Computed values

At the r2SCAN+rVV10 level, orthorhombic TlThCl5 (#71) shows an electrons per atom (filled shells, Tl 6s) of 2.0, a band centre from the valence band top (filled shells, Tl 6s) of -2.71 eV, an electrons per atom (filled shells, Tl 6p) of 0.6, an electrons per atom (filled shells, Th 6d) of 2.0, an electrons per atom (filled shells, Th 5f) of 0.6 and a band centre from the valence band top (filled shells, Th 5f) of -1.37 eV.
At the r2SCAN+rVV10 level, monoclinic CsAgZnCl5 (#15) shows an electrons per atom (filled shells, Cs 5p) of 6.0, a band centre from the valence band top (filled shells, Cs 5p) of -6.29 eV, an electrons per atom (filled shells, Ag 4d) of 9.5, a band centre from the valence band top (filled shells, Ag 4d) of -3.27 eV, an electrons per atom (filled shells, Zn 3d) of 10 and a band centre from the valence band top (filled shells, Zn 3d) of -5.39 eV.
At the r2SCAN meta-GGA level, In12GeBi3 (P4/mmm) shows an electrons per atom (filled shells, In 5s) of 1.4, a band centre from the Fermi level (filled shells, In 5s) of -4.40 eV, an electrons per atom (filled shells, In 5p) of 1.6, a band centre from the Fermi level (filled shells, In 5p) of -3.71 eV, an electrons per atom (filled shells, Ge 4s) of 1.7 and a band centre from the Fermi level (filled shells, Ge 4s) of -7.51 eV.
According to r2SCAN+rVV10, C12H15Cl2CoN4O (P-1) has an electrons per atom (filled shells, Co 3d) of 7.4, a band centre from the valence band top (filled shells, Co 3d) of -1.14 eV, an electrons per atom (filled shells, C 2p) of 2.8, a band centre from the valence band top (filled shells, C 2p) of -5.01 eV, an electrons per atom (filled shells, O 2p) of 5.0 and a band centre from the valence band top (filled shells, O 2p) of -3.21 eV.
According to r2SCAN+rVV10, RbInGa2Br8 (P-3) has an electrons per atom (filled shells, Rb 4p) of 6.0, a band centre from the valence band top (filled shells, Rb 4p) of -10.27 eV, an electrons per atom (filled shells, In 5s) of 2.0, a band centre from the valence band top (filled shells, In 5s) of -2.06 eV, an electrons per atom (filled shells, In 5p) of 0.8 and an electrons per atom (filled shells, Ga 4s) of 1.0.
At the r2SCAN meta-GGA level, Y3IrAu2Zn3 (P-62m) shows an electrons per atom (filled shells, Y 4d) of 2.3, a band centre from the Fermi level (filled shells, Y 4d) of -2.60 eV, an electrons per atom (filled shells, Ir 5d) of 8.4, a band centre from the Fermi level (filled shells, Ir 5d) of -2.49 eV, an electrons per atom (filled shells, Au 5d) of 9.6 and a band centre from the Fermi level (filled shells, Au 5d) of -5.35 eV.
According to r2SCAN meta-GGA, cubic Ta6IrSb (#200) has an electrons per atom (filled shells, Ta 5d) of 4.1, a band centre from the Fermi level (filled shells, Ta 5d) of -2.50 eV, an electrons per atom (filled shells, Ir 5d) of 7.7, a band centre from the Fermi level (filled shells, Ir 5d) of -3.60 eV, an electrons per atom (filled shells, Sb 5s) of 1.4 and a band centre from the Fermi level (filled shells, Sb 5s) of -11.38 eV.
At the r2SCAN meta-GGA level, orthorhombic Ba2Zn3Ga (#69) shows an electrons per atom (filled shells, Ga 4p) of 3.5 and a band centre from the Fermi level (filled shells, Ga 4p) of -1.45 eV.